Simulation summary

| compound | symmetry | functional | result |
|---|---|---|---|
| RbHgI₃ | P4/mmm | r2SCAN+rVV10 | K0 21 GPa |
| K₂SeS₄ | C2 | r2SCAN+rVV10 | ΔEf -0.7 eV atom⁻¹ |